DFT results

Crystal; Symmetry; System; Functional; Remark; Formation energy per atom [eV per atom]
rhombohedral Sc₂AsS; R3̄m; -; DFT (PBEsol); -; -1.74
tetragonal Zr₂Ir₂NiCuAl₂; P4̄m2; -; r2SCAN meta-GGA; -; -0.75
triclinic Au₂C₃SeS₂; P1̄; -; r2SCAN meta-GGA; doubtful: it includes the strain energy of another functional's geometry; 0.10
trigonal AlIn₂Si₃C₃N₃; P31m; -; MACE-MPA-0+D3(BJ) (machine-learned potential); -; -0.40
tetragonal TiAu₈; I4/mmm; -; OFR2; doubtful: it includes the strain energy of another functional's geometry; -0.11
monoclinic Si₄CSn₃; Cm; -; r2SCAN meta-GGA; -; 0.35
Ba6GaBiSb; P-6; -; HSE06 hybrid DFT; doubtful: it includes the strain energy of another functional's geometry; -0.74
orthorhombic CoGa₂; Fddd; -; DFT (PBEsol); -; -0.29
monoclinic HfZrTiPtAu₂Al₃; Pm; -; r2SCAN meta-GGA; -; -0.82
rhombohedral Ga₄AlAsSb₄; R3m; -; LAK; doubtful: it includes the strain energy of another functional's geometry; -0.28
trigonal SrBi₂S₆; P3̄1m; -; rVV10; doubtful: it includes the strain energy of another functional's geometry; -0.39
HfNb2Si2; P4/mbm; -; SG4; doubtful: it includes the strain energy of another functional's geometry; -0.87
orthorhombic MgCdZn₃Te₅; Imm2; -; DFT (PBEsol); -; -0.47
orthorhombic Mg₃ZrAu₂; Pmc2₁; -; HSE06 hybrid DFT; doubtful: it includes the strain energy of another functional's geometry; -0.44
monoclinic AsPSe₃; C2/m; -; DFT-LDA; doubtful: it includes the strain energy of another functional's geometry; -0.01
orthorhombic Ni₂CuAl₄; Amm2; -; MS1; doubtful: it includes the strain energy of another functional's geometry; -0.46
monoclinic Y₂Pt₆Si; C2/m; -; HSE06 hybrid DFT; doubtful: it includes the strain energy of another functional's geometry; -1.24
monoclinic Hf₅SSe₈Te; Cm; isolated sheet, thickness 1 layer; r2SCAN+D3(BJ); -; -1.44
monoclinic Ta₂VRh₃Ni₆; C2/m; -; PET-OMat-S (machine-learned potential); -; -0.38
tetragonal YScAg₄; P4/mmm; -; r2SCAN+rVV10; -; -0.30
Ba3NiRu2Ir3Sb4As2; C2; -; BEEF-vdW; doubtful: it includes the strain energy of another functional's geometry; -0.50
orthorhombic La₂NiSb; Pnma; -; DFT (PBEsol); -; -0.81
Ir2Cu3Al5; C2/m; -; HSE06 hybrid DFT; -; -0.55
rhombohedral MgZn₃Se₃Te; R3m; -; r2SCAN meta-GGA; -; -0.90